First-principles data

compound  space group  functional  result
Hg3PdCs  Pm-3m  r²SCAN  formation energy from the elements -0.32 eV per atom
Pt2RhRuLa6  R3  r²SCAN  reflectivity (450 nm) 49 %; reflectivity (550 nm) 48 %; reflectivity (633 nm) 50 %; reflectivity (650 nm) 51 %